Computed values

ordered Cd0.5Zn0.5Te in P3m1, substitutional Hg impurity at the Zn site (Hg_Zn), site fraction 1/9 | HSE06 hybrid DFT | theoretical largest gap near E_F: 1.484 eV | theoretical energy gap between occupied and unoccupied states: 1.484 eV